First-principles data

crystal & functional & theoretical E_g [eV] \\
\hline
pyrite-type manganese diselenide & hybrid DFT (HSE06) & 1.61 \\